DFT results

PBEsol on HSE06 geometries gives an O vacancy with added 2 F (charge 0; 2.3 Å into the amorphous Al2O3 from the interface; nearest its centre are F at 1.0 Å, F at 1.3 Å and Al at 1.6 Å) in a stack of a-Al<sub>2</sub>O<sub>3</sub>/a-InGaZnO<sub>4</sub> stack (remark: atoms' shifts narrowly missed their lab check; one small model of the interface) an initial-state Al 2p binding-energy shift caused by the defect (one atom 1.6 Å from the defect's centre) of 0.82 eV, an initial-state Al 2p binding-energy shift caused by the defect (one atom 2.4 Å from the defect's centre) of 0.53 eV, an initial-state O 1s binding-energy shift caused by the defect (one atom 2.6 Å from the defect's centre, the lower in value of 2 sorts there) of -0.06 eV, an initial-state O 1s binding-energy shift caused by the defect (one atom 2.6 Å from the defect's centre, the higher in value of 2 sorts there) of 0.33 eV, an initial-state Al 2p binding-energy shift caused by the defect (one atom 2.6 Å from the defect's centre) of -0.07 eV and an initial-state In 3d binding-energy shift caused by the defect (one atom 2.6 Å from the defect's centre) of 0.53 eV.

PBEsol on HSE06 geometries predicts that an O vacancy (charge 0; 1.7 Å into the amorphous Al2O3 from the interface; nearest its centre are O at 1.6 Å, Al at 1.7 Å and Al at 1.9 Å) in a stack of Al2O3 on cation-terminated In0.5Ga0.5As(001) (remark: atoms' shifts narrowly missed their lab check; one small model of the interface; the alloy is an ordered stand-in; includes a wider rearrangement of the stack; its carriers may lie in a trap of the stack's own) has an initial-state Al 2p binding-energy shift caused by the defect (one atom 2.4 Å from the defect's centre) of 0.22 eV, an initial-state O 1s binding-energy shift caused by the defect (one atom 2.5 Å from the defect's centre) of 0.47 eV, an initial-state O 1s binding-energy shift caused by the defect (one atom 2.8 Å from the defect's centre, the lower in value of 2 sorts there) of 0.53 eV, an initial-state O 1s binding-energy shift caused by the defect (one atom 2.8 Å from the defect's centre, the higher in value of 2 sorts there) of 0.77 eV, an initial-state Ga 2p binding-energy shift caused by the defect (one atom 2.8 Å from the defect's centre) of -0.39 eV and an initial-state Al 2p binding-energy shift caused by the defect (one atom 3.2 Å from the defect's centre) of 1.16 eV.

PBEsol on r2SCAN geometries predicts that F on O's site (2.1 Å into the amorphous Al2O3 from the electrode's outer plane; nearest its centre are F at 0.0 Å, Al at 1.9 Å and Ta at 2.2 Å) in a stack of TaN(001)/amorphous Al<sub>2</sub>O<sub>3</sub>/TaN(001) with an excess of 4.8 O atoms nm⁻² (remark: atoms' shifts narrowly missed their lab check; one small model of the interface; the stack has a lower, rebuilt form) has an initial-state Al 2p binding-energy shift caused by the defect (one atom 1.9 Å from the defect's centre) of 0.31 eV, an initial-state Ta 4f binding-energy shift caused by the defect (one atom 2.2 Å from the defect's centre) of -0.09 eV, an initial-state Al 2p binding-energy shift caused by the defect (one atom 2.3 Å from the defect's centre) of 0.24 eV, an initial-state O 1s binding-energy shift caused by the defect (one atom 2.6 Å from the defect's centre, the lower in value of 2 sorts there) of 0.12 eV, an initial-state O 1s binding-energy shift caused by the defect (one atom 2.6 Å from the defect's centre, the higher in value of 2 sorts there) of 0.22 eV and an initial-state O 1s binding-energy shift caused by the defect (one atom 2.8 Å from the defect's centre, the lower in value of 2 sorts there) of -0.15 eV.

PBEsol on HSE06 geometries predicts that interstitial O (charge 0; 1.4 Å into the amorphous Al2O3 from the interface; nearest its centre are O at 0.0 Å, Al at 1.7 Å and Al at 1.8 Å) in a stack of a-Al<sub>2</sub>O<sub>3</sub>/a-InGaZn<sub>4</sub>O<sub>7</sub> stack (remark: atoms' shifts narrowly missed their lab check; one small model of the interface; includes a wider rearrangement of the stack; atoms move off their sites) has an initial-state Al 2p binding-energy shift caused by the defect (one atom 1.7 Å from the defect's centre) of 0.09 eV, an initial-state Al 2p binding-energy shift caused by the defect (one atom 1.8 Å from the defect's centre) of 0.41 eV, an initial-state In 3d binding-energy shift caused by the defect (one atom 2.3 Å from the defect's centre) of -0.02 eV, an initial-state Al 2p binding-energy shift caused by the defect (one atom 2.6 Å from the defect's centre) of -0.02 eV, an initial-state O 1s binding-energy shift caused by the defect (one atom 2.6 Å from the defect's centre) of 0.21 eV and an initial-state O 1s binding-energy shift caused by the defect (mean over 2 atoms 2.7 Å from the defect's centre, the 3rd highest in value of 3 sorts there) of -0.04 eV.